DFT results

1. AgLa2Se (Cmcm, #63): r2SCAN+rVV10 selenium 4p occupation number per atom 4.4, E_F-referenced center of mass of the occupied Se 4p partial DOS -4.35 eV
2. AgSb (C2/m, #12): r2SCAN meta-GGA silver 4d occupation number per atom 9.8, E_F-referenced center of mass of the occupied Ag 4d partial DOS -5.05 eV, antimony 5s occupation number per atom 1.8, E_F-referenced center of mass of the occupied Sb 5s partial DOS -9.45 eV, antimony 5p occupation number per atom 3.5, E_F-referenced center of mass of the occupied Sb 5p partial DOS -3.32 eV
3. AgLa4GeN (Cmcm, #63): r2SCAN meta-GGA lanthanum 5d occupation number per atom 1.9, E_F-referenced center of mass of the occupied La 5d partial DOS -1.74 eV, lanthanum 4f occupation number per atom 0.2, E_F-referenced center of mass of the occupied La 4f partial DOS -1.81 eV, silver 4d occupation number per atom 9.7, E_F-referenced center of mass of the occupied Ag 4d partial DOS -5.05 eV
4. SnPdMg3 (Pmma, #51): r2SCAN meta-GGA palladium 4d occupation number per atom 9.7, E_F-referenced center of mass of the occupied Pd 4d partial DOS -3.38 eV, tin 5s occupation number per atom 1.7, E_F-referenced center of mass of the occupied Sn 5s partial DOS -7.39 eV, tin 5p occupation number per atom 3.7, E_F-referenced center of mass of the occupied Sn 5p partial DOS -2.95 eV
5. KHg2RuCl8 (P-1): r2SCAN+rVV10 chlorine 3p occupation number per atom 5.5, centroid of the occupied Cl 3p PDOS (E_VBM = 0) -2.92 eV
6. RhCeAs (Pnma, #62): r2SCAN meta-GGA arsenic 4s occupation number per atom 1.5, centroid of the occupied As 4s PDOS (E_VBM = 0) -11.31 eV, arsenic 4p occupation number per atom 3.6, centroid of the occupied As 4p PDOS (E_VBM = 0) -3.37 eV
7. Ba2(Se2O5)(SeO3) (P-1): r2SCAN meta-GGA barium 5p occupation number per atom 5.9, centroid of the occupied Ba 5p PDOS (E_VBM = 0) -10.35 eV, selenium 4p occupation number per atom 2.2, centroid of the occupied Se 4p PDOS (E_VBM = 0) -4.54 eV, oxygen 2p occupation number per atom 5.0, centroid of the occupied O 2p PDOS (E_VBM = 0) -2.34 eV
8. PuPbKCl6 (P42nm, #102): r2SCAN+U potassium 3p occupation number per atom 6.0, centroid of the occupied K 3p PDOS (E_VBM = 0) -12.40 eV, lead 6s occupation number per atom 2.0, centroid of the occupied Pb 6s PDOS (E_VBM = 0) -6.76 eV, lead 6p occupation number per atom 1.1, plutonium 6d occupation number per atom 1.7
9. Ti3Pt3Zn2 (Immm): r2SCAN meta-GGA titanium 3d occupation number per atom 3.0, E_F-referenced center of mass of the occupied Ti 3d partial DOS -2.09 eV, platinum 5d occupation number per atom 9.0, E_F-referenced center of mass of the occupied Pt 5d partial DOS -4.04 eV, zinc 3d occupation number per atom 9.9, E_F-referenced center of mass of the occupied Zn 3d partial DOS -7.61 eV
10. CH3OSCl (P21/c, #14): r2SCAN+rVV10 carbon 2p occupation number per atom 3.4, centroid of the occupied C 2p PDOS (E_VBM = 0) -4.88 eV, hydrogen 1s occupation number per atom 0.6, centroid of the occupied H 1s PDOS (E_VBM = 0) -5.35 eV, oxygen 2p occupation number per atom 4.7, centroid of the occupied O 2p PDOS (E_VBM = 0) -3.40 eV
11. Ag5IO6 (R-3c): r2SCAN meta-GGA silver 4d occupation number per atom 9.8, centroid of the occupied Ag 4d PDOS (E_VBM = 0) -2.37 eV, iodine 5p occupation number per atom 1.5, centroid of the occupied I 5p PDOS (E_VBM = 0) -7.09 eV, oxygen 2p occupation number per atom 5.0, centroid of the occupied O 2p PDOS (E_VBM = 0) -3.57 eV
12. CrCa4N4 (P-1, #2): r2SCAN meta-GGA chromium 3d occupation number per atom 4.3, centroid of the occupied Cr 3d PDOS (E_VBM = 0) -3.33 eV, nitrogen 2p occupation number per atom 4.6, centroid of the occupied N 2p PDOS (E_VBM = 0) -3.24 eV